compound  case  functional  shear modulus (Hill average) [GPa]  Young's modulus (Hill average) [GPa]  elastic constant C11 [GPa]  elastic constant C12 [GPa]  elastic constant C44 [GPa]  Poisson's ratio (Hill average)  expt.
c-BN  at 5 GPa  PET-OMAD-S (machine-learned potential)  343.2  793.2  730.0  210.5  413.7  0.155  BN (cubic (c-BN), F-43m) at ambient pressure: Young's modulus = 909 GPa, C11 = 820 GPa, C12 = 190 GPa; BN (cubic, F-43m) at ambient pressure: shear modulus = 405 GPa (polycrystal, 298 K, binderless sintered, grain size 2-12 um), C44 = 480 GPa, Poisson's ratio = 0.15